crystal & space group & case & theory & remark & result \\
\hline
beta-Ga2O3 & C2/m & defect pair of Sn substituting for Ga and Be substituting for Ga, charge +1, spin 1/2, on the Ga site with 4 O at a mean 1.84 Å and the Ga site with 6 O at a mean 2.00 Å, about Cs symmetry, nucleus: Ga with 4 O at 1.83 to 1.88 Å, 3.36 Å from the atom with the most spin, mean of 2 alike & r²SCAN on HSE06 geometries & - & e²qQ/h for ⁶⁹Ga 20.6 MHz; net spin within the atom's Voronoi cell 0.000 electrons \\
2H-AlN & - & defect pair of Ti substituting for Al and Sc substituting for Al, minimum-energy configuration at every charge state & HSE06 hybrid DFT & not checked against measurements & ΔEf (q = 0) at a hydrostatic volume change ΔV/V0 = -1.5% 230 meV; ΔEf (q = 0) at a hydrostatic volume change ΔV/V0 = +1.5% -224 meV; E_form(ε_biax = -2%) − E_form(ε_biax = 0), (001) plane, q = 0 649 meV; E_form(ε_biax = +2%) − E_form(ε_biax = 0), (001) plane, q = 0 -677 meV; formation enthalpy change of the defect in charge state 0 with uniaxial loading along [100] to -1% strain, preferred orientation 108 meV; formation enthalpy change of the defect in charge state 0 with uniaxial loading along [100] to +1% strain, preferred orientation -135 meV \\